Computed values

Crystal & Space group & Method & Remark & Energy of mixing ΔE$_{mix}$ (reference states: CsAlS$_2$ and CsAlSe$_2$, both in space group Ama2) [meV/atom] \\
\hline
Cs2Al2SeS3 & Pm & DFT-HSE06 & doubtful: it includes the strain energy of another functional's geometry & -2.837 \\